Calculations on LaY2Sn [P4/mmm] with rev-vdW-DF2 (remark: doubtful) yield a mean Fermi velocity of 2.943 10⁵ m/s.
Calculations on hafnium monosilicide (HfSi) [#63] with r²SCAN (remark: doubtful) yield a mean Fermi velocity of 5.421 10⁵ m/s.
With MS-PBEl, we obtain for AuZn2Ga [R3m] (remark: doubtful) a mean Fermi velocity of 11.82 10⁵ m/s.
Calculations on SrAgLaIn [#99] with SCAN+rVV10 (remark: doubtful) yield a mean Fermi velocity of 3.360 10⁵ m/s.
With SG4, we obtain for HfPdGa [#187] (remark: doubtful) a mean Fermi velocity of 4.648 10⁵ m/s.
With SCAN, we obtain for B2 MnPd [#221] ((001) in-plane biaxial strain of +2.4%) (remark: not the ground state; doubtful) a mean Fermi velocity of 7.011 10⁵ m/s.
With GGA-PBEsol, we obtain for HfZrLiAg [#99] (remark: doubtful) a mean Fermi velocity of 4.495 10⁵ m/s.
Calculations on Ba2SrNa [#35] (fixed Ba2SrCa cell) with rev-vdW-DF2 (remark: doubtful) yield a mean Fermi velocity of 2.826 10⁵ m/s.
With LDA (VWN), we obtain for ZrZnPb2 [#123] (at a pressure of 1.5 GPa) (remark: doubtful) a mean Fermi velocity of 5.852 10⁵ m/s.
With LDA, we obtain for PdCu2Ag [#123] (remark: doubtful) a mean Fermi velocity of 7.797 10⁵ m/s.
With WC, we obtain for Pd2GeSi [#99] (remark: doubtful) a mean Fermi velocity of 7.059 10⁵ m/s.
With vdW-DF-C09, we obtain for SrPd [#166] (remark: doubtful) a mean Fermi velocity of 2.589 10⁵ m/s.
With SCAN+rVV10, we obtain for In2PtAg [#123] (remark: doubtful) a mean Fermi velocity of 10.42 10⁵ m/s.
Calculations on Mg2ZnNi [#123] with HSE06 (remark: doubtful) yield a mean Fermi velocity of 9.696 10⁵ m/s.
With r²SCAN, we obtain for NbZn [#11] (fixed MoZn cell) (remark: doubtful) a mean Fermi velocity of 3.723 10⁵ m/s.
With r²SCAN+rVV10, we obtain for hcp Rh [P63/mmc] (at 12 GPa) (remark: doubtful) a mean Fermi velocity of 4.198 10⁵ m/s.